DFT results

We ran r2SCAN meta-GGA on tetragonal AgCuHgSnTe<sub>4</sub> in I-4 (at 4 GPa) and found that its lattice constant a is 6.256 Å, its lattice constant c is 12.17 Å, its density is 6.981 g/cm³, its mean distance to the nearest neighbour is 2.596 Å, its shortest distance from Ag to its first shell of neighbours is 2.707 Å and its longest distance from Ag to its first shell of neighbours is 2.707 Å.

When rhombohedral ordered Mg<sub>0.2</sub>Zn<sub>0.8</sub>S<sub>0.8</sub>Te<sub>0.2</sub> in R3m is calculated with DFT (PBEsol) (remark: doubtful), the mean lattice thermal conductivity at 300 K is 8.458 W/(m K), the lattice thermal conductivity across the c axis at 300 K is 10.59 W/(m K), the lattice thermal conductivity along the c axis at 300 K is 4.189 W/(m K) and the mean lattice thermal conductivity at 300 K with a single isotope of each element is 8.769 W/(m K).

When orthorhombic V<sub>2</sub>AlZn<sub>5</sub> in C222 is calculated with WC, the net magnetic moment is 0.61 μB per atom.

When rhombohedral KBrF<sub>2</sub> in R-3m is calculated with r2SCAN meta-GGA, the formation energy is -1.93 eV per atom.

We ran DFT (PBEsol) on tetragonal Hf<sub>2</sub>Ir in P4/mmm and found that its formation energy is -0.60 eV per atom.

When Ba2ZrPbO6 in Fm-3m (-0.5% uniaxial strain along [111]) is calculated with MS0, the calculated band gap is 2.54 eV.

We ran DFT-LDA on trigonal InMnVBr<sub>6</sub> in P312 and found that its density of states within about 0.2 eV of the Fermi level is 0.551 states/eV per atom, its spin polarisation near the Fermi level is 99.66 % and its largest spin moment on one atom is 4.253 μB.

When Ti2N2S in I4/mmm is calculated with LC-ωPBE, the calculated smallest direct gap is 6.040 eV.

We ran mTASK on orthorhombic ordered In<sub>0.4</sub>Ga<sub>0.6</sub>As in Imm2 and found that its calculated band gap is 0.90 eV. In the lab, In0.4Ga0.6As (alloy, F-43m) shows a band gap of 0.9 eV (polycrystal, direct, n-type, extrapolated to 0 K, optical absorption).

We ran r2SCAN meta-GGA on orthorhombic molybdenum monocarbide in Cmcm (on the lattice of MoB) and found that its lowest optical phonon at the zone centre (negative if imaginary) is 101.5 cm⁻¹.

When orthorhombic tungsten dichloride dioxide in Pmc2<sub>1</sub> (-3% biaxial strain in the (100) plane) is calculated with rVV10, the lowest optical phonon at the zone centre (negative if imaginary) is 23.74 cm⁻¹.

When LaCuGa2 in R-3m (on the lattice of LaAuGa2) is calculated with HSE12s, the density of states within about 0.2 eV of the Fermi level is 0.394 states/eV per atom and the mean Fermi velocity is 6.175 10⁵ m/s.